uncovered W(100) substrate, one impact of a neutral 8 eV He atom, incident along the normal, on a line that passes 1.65 Å from W at the top and 1.80 Å from W at the top, slab at 0 K, depths below the host's highest atom, negative above it by r2SCAN molecular dynamics (remark: one trajectory, not a mean) => E<sub>kin</sub>,slab(t = 89.6 fs) 0.23 eV
pristine (-111) facet of m-HfO<sub>2</sub>, one impact of a neutral 25 eV Ar atom, incident along the normal, aimed at a point 0.1 Å from the highest Hf atom, on a line that passes 1.69 Å from O at the top and 0.10 Å from Hf 0.9 Å below the top, slab at 0 K, depths below the host's highest atom, negative above it by r2SCAN molecular dynamics (remark: one trajectory, not a mean) => E<sub>kin</sub>,slab(t = 39.4 fs) 11.67 eV, E<sub>kin</sub>,slab(t = 48.5 fs) 10.33 eV, E<sub>kin</sub>,slab(t = 57.3 fs) 8.68 eV, E<sub>kin</sub>,slab(t = 66.1 fs) 8.10 eV, E<sub>kin</sub>,slab(t = 108 fs) 4.20 eV, E<sub>kin</sub>,slab(t = 150 fs) 4.30 eV
clean Si(100)-p(2×2) with buckled dimers, one impact of a neutral 50 eV Ar atom, incident at 75° from the normal, on a line that passes 1.56 Å from Si at the top and 1.55 Å from Si 0.7 Å below the top, slab at 0 K, depths below the host's highest atom, negative above it by r2SCAN molecular dynamics (remark: one trajectory, not a mean) => E<sub>kin</sub>,slab(t = 0.8 fs) 0.00 eV, E<sub>kin</sub>,slab(t = 5 fs) 0.00 eV, E<sub>kin</sub>,slab(t = 9.2 fs) 0.00 eV, E<sub>kin</sub>,slab(t = 13.4 fs) 0.00 eV, E<sub>kin</sub>,slab(t = 17.6 fs) 0.00 eV, E<sub>kin</sub>,slab(t = 21.7 fs) 0.00 eV
uncovered Pt(111) substrate, one impact of a neutral 14.3 eV Xe atom, incident at 45° from the normal, on a line that passes 1.17 Å from Pt at the top and 1.94 Å from Pt at the top, slab at 0 K, depths below the host's highest atom, negative above it by r2SCAN molecular dynamics (remark: one trajectory, not a mean) => E<sub>kin</sub>,slab(t = 314 fs) 2.44 eV